DFT results

Q: What does HSE06 on r2SCAN geometries give for a Zn atom (bonded to 3 O; 2.60 Å from the defect) at interstitial H (charge -1; as a hydroxyl; nearest metals In at 2.5 Å, Zn at 2.6 Å, In at 2.8 Å, Zn at 2.8 Å and Zn at 2.8 Å) in low-density amorphous InGaZnO4 (4.75 g/cm³) (remark: such values missed their lab check; a learned potential made the glass; metals trap two of the electrons, and in HSE06 such forms are almost never as stable as charge +1; includes a lasting rearrangement of the glass)?
A: The quadrupole coupling C_Q of ⁶⁷Zn is 26.5 MHz.